With GLLB-SC, we obtain for Pb2SiS4 (P21/m) an effective mass of electrons of 0.43 m0. Calculations on Sc$_2$MnAuC (P4/mmm) with SOGGA (remark: not the ground state; doubtful) yield a largest atomic spin magnetic moment of 1.478 μ_B, an E$_{MCA}$ (positive: easy axis, negative: easy plane) of -0.120 meV per atom and a uniaxial magnetocrystalline anisotropy constant K$_u$ (positive for easy axis) of -1.277 MJ/m³. With DFT-PBEsol, we obtain for calcium dicarbide (I4/mmm) (-1.2% (110) biaxial strain) a hole effective mass (harmonic mean over directions) of 2.132 m0, an energy relative to the unstrained structure of 2.919 meV per atom and a mean biaxial stress (tension positive) of -2.476 GPa. With MACE-MPA-0 (machine-learned potential), we obtain for NbIrCo2 (Amm2) a ΔE$_f$ of -0.28 eV/atom. With DFT-r2SCAN, we obtain for TiNb$_2$WCo$_2$ (I4mm) (+3% (001) biaxial strain) a perpendicular strain ε$_⊥$ along the (001) normal of -2.210 %. With DFT (LDA), we obtain for CsScS$_2$ (R-3m) (remark: doubtful: it includes the strain energy of another functional's geometry) a ΔE$_f$ of -1.88 eV/atom. Calculations on Co$_2$Cu$_5$Ni$_5$ (C2/m) with DFT-PBEsol yield a spin polarisation in the vicinity of the Fermi level of -53.15 % and a largest atomic spin magnetic moment of 1.728 μ_B. Calculations on Hf$_2$CoCu$_3$Al$_2$ (P3m1) (-1.6% strain applied along the [11-20] axis) with DFT-r2SCAN yield a V/N of 14.6 A^3/atom. With DFT-HSE06, we obtain for NiPd$_2$Fe (P4/mmm) (+1% (001) biaxial strain) a net spin moment of 1.31 μB/atom. With r2SCAN0, we obtain for MgSn3O4 (P4mm) a calculated minimum direct band gap of 2.460 eV. Calculations on Ba2FeNi3P8 (P-4m2) with DFT-r2SCAN yield a V/N of 17.6 A^3/atom. With r2SCAN+D3(BJ), we obtain for mercury dibromide (Cmc2$_1$) (remark: doubtful) a hole effective mass (harmonic mean over directions) of 1.333 m0.